DFT results

| formula | symmetry | system | theory | remark | E_vac − E_CBM [eV] |
|---|---|---|---|---|---|
| InS | - | two-dimensional crystal | MS2 | - | 4.29 |
| rhombohedral ordered Cd₀.₅Hg₀.₅S₀.₅Te₀.₅(112̄0) | R3m, #160 | 8.7 Å film | PBEsol | - | 4.46 |
| 4H-SiC(101̄0) | - | 5.3 Å film, hydrogen-capped | HSE03 | - | 1.65 |
| monoclinic Mo₃SSe₅ | Cm, #8 | two-dimensional crystal, 1 layer | optB88-vdW | doubtful | 3.78 |
| aragonite-type SrCO₃(0 1 0) | - | 10.3 Å film | HSE06 | - | 2.08 |
| monoclinic ordered Hf₀.₅Ti₀.₅O₂(0 0 1) | P2/c, #13 | 5.1 Å film | r²SCAN+D3(BJ)-ATM | - | 3.84 |
| trigonal WSSe | P3̄m1, #164 | two-dimensional crystal, 3 layers | rev-vdW-DF2 | doubtful | 4.51 |
| rhombohedral ordered InSe₀.₅S₀.₅ | R3m, #160 | two-dimensional crystal, 1 layer | HSE06@PBE | doubtful | 4.06 |
| tetragonal In₂GaAs₃(1 0 0) | I4̄m2, #119 | 8.4 Å film | HSE03 | - | 3.76 |
| NaCl-type MgSe(0 0 1) | - | 8.2 Å film | r2SCAN | - | 3.12 |
| trigonal ordered Ga₀.₅Al₀.₅P(112̄0) | P3m1, #156 | 9.6 Å film | PBEsol | - | 4.03 |
| NaHS | - | film with its surfaces parallel to the (100) planes, about 11 Å thick (on the ordered crystal's own axes) | PBEsol | - | 1.99 |